DFT results

1. MFM capacitor at V = 0 (film: Pca21 Hf₀.₅Zr₀.₅O₂ (001), both electrodes: Mo (110)), 8 cation planes thick, ordered alloy, bcc Mo strained to fit the film, abrupt single-domain model, polarization counted from cubic fluorite, with 1 O added for each outermost cation at its top interface: RPBE on r²SCAN+rVV10 geometries (remark: not checked against measurements; such voltages were far off in lab checks, mostly with the wrong sign) built-in potential at zero displacement field (top minus bottom electron barrier) 0.19 V